K3GeSe3 in C2/m, No. 12 (-1.2% biaxial strain in the (010) plane) was studied in DFT (r2SCAN), where its longest Se–X distance (X = first-shell neighbor) equals 2.367 angstrom and its out-of-plane strain ε⊥ for the (010) orientation equals 0.898 %.
alpha-stannous selenide in Pnma, No. 62 (+0.8% uniaxial strain along [100]) was studied in r2SCAN+rVV10, where its longest Se–X distance (X = first-shell neighbor) equals 2.775 angstrom and its mean transverse normal strain equals -0.173 %.
Al2SSe2 in Cc, No. 9 (+2% biaxial strain in the (010) plane) was studied in DFT (r2SCAN), where its longest Se–X distance (X = first-shell neighbor) equals 2.457 angstrom and its out-of-plane strain ε⊥ for the (010) orientation equals -1.077 %.
ordered In2S0.5Se0.5 in C2/m, No. 12 (+1% biaxial strain in the (001) plane) was studied in DFT (r2SCAN), where its longest Se–X distance (X = first-shell neighbor) equals 2.952 angstrom and its out-of-plane strain ε⊥ for the (001) orientation equals -1.240 %.
ordered HfSe1.5Te0.5 in Cm, No. 8 (at 4 GPa) was studied in r2SCAN+D3(BJ), where its longest Se–X distance (X = first-shell neighbor) equals 2.657 angstrom and its ΔV/V equals -9.592 %.
Ag2ZnSiSSe3 in Cm, No. 8 (-0.8% biaxial strain in the (100) plane) was studied in hybrid DFT (HSE06), where its longest Se–X distance (X = first-shell neighbor) equals 2.659 angstrom and its out-of-plane strain ε⊥ for the (100) orientation equals 0.673 %.
ordered Mg0.75Zn0.25Se in Amm2, No. 38 (+2% biaxial strain in the (010) plane) was studied in DFT (r2SCAN), where its longest Se–X distance (X = first-shell neighbor) equals 2.632 angstrom and its out-of-plane strain ε⊥ for the (010) orientation equals -2.068 %.
WMo2S2Se4 in Cm, No. 8 (+2.4% uniaxial strain along [010]) was studied in r2SCAN+D3(BJ), where its longest Se–X distance (X = first-shell neighbor) equals 2.538 angstrom and its mean transverse normal strain equals -0.559 %.
Within DFT (r2SCAN), Cd2Zn3S2Se3 in Imm2 is found to have a longest Se–X distance (X = first-shell neighbor) of 2.629 angstrom.
Within hybrid DFT (HSE06), Sr6S5Se in C2/m, No. 12 (+1.5% biaxial strain in the (001) plane) is found to have a longest Se–X distance (X = first-shell neighbor) of 3.108 angstrom and an out-of-plane strain ε⊥ for the (001) orientation of -1.134 %.
Within DFT (r2SCAN), CsCuSe in Cmcm, No. 63 (+2.4% uniaxial strain along [100]) is found to have a longest Se–X distance (X = first-shell neighbor) of 2.268 angstrom and a mean transverse normal strain of -0.578 %.
Within r2SCAN+rVV10, Ge3S5Se in Cm (+2% biaxial strain in the (001) plane) is found to have a longest Se–X distance (X = first-shell neighbor) of 2.532 angstrom and an out-of-plane strain ε⊥ for the (001) orientation of -1.394 %.
PdSe2F in C2221, No. 20 (+1% uniaxial strain along [100]) was studied in DFT (r2SCAN), where its longest Se–X distance (X = first-shell neighbor) equals 2.829 angstrom and its mean transverse normal strain equals -0.325 %.
GaPSSe3 in P1 (+1% biaxial strain in the (001) plane) was studied in DFT (r2SCAN), where its longest Se–X distance (X = first-shell neighbor) equals 2.429 angstrom and its out-of-plane strain ε⊥ for the (001) orientation equals -1.059 %.
Within DFT (r2SCAN), Ag2HgGeSe2Te2 in Fmm2, No. 42 (-3% uniaxial strain along [100]) is found to have a longest Se–X distance (X = first-shell neighbor) of 2.773 angstrom and a mean transverse normal strain of 1.037 %.
Within r2SCAN+D3(BJ), TeSe2 in C2/m, No. 12 (+1% uniaxial strain along [001]) is found to have a longest Se–X distance (X = first-shell neighbor) of 2.402 angstrom and a mean transverse normal strain of -0.653 %.